- α-SnO, Na_Sn–F_O complex, charge 0, atom: Na with 1 F at 2.22 Å and 3 O at 2.27 to 2.35 Å, part of the defect: HSE06 ΔSCF on r2SCAN geometries (remark: such values missed their lab check, which had only other elements) Na 1s XPS chemical shift vs. Na on the Sn site (q = -1) 0.39 eV